Simulation summary

GaSnGe2 in I-42d | r2SCAN meta-GGA | Im ε_inter at ħω = 0.5 eV: 6.8 | Im ε_inter at ħω = 0.75 eV: 3.2 | Im ε_inter at ħω = 1 eV: 5.2 | Im ε_inter at ħω = 1.25 eV: 7.7 | Im ε_inter at ħω = 1.5 eV: 8.3 | Im ε_inter at ħω = 2 eV: 6.4
Ag6TeS2 in C2/m, No. 12 | r2SCAN+rVV10 | Im ε_inter at ħω = 0.5 eV: 1.2 | Im ε_inter at ħω = 0.75 eV: 0.88 | Im ε_inter at ħω = 1 eV: 0.71 | Im ε_inter at ħω = 1.25 eV: 4.6 | Im ε_inter at ħω = 1.5 eV: 7.7 | Im ε_inter at ħω = 2 eV: 8.2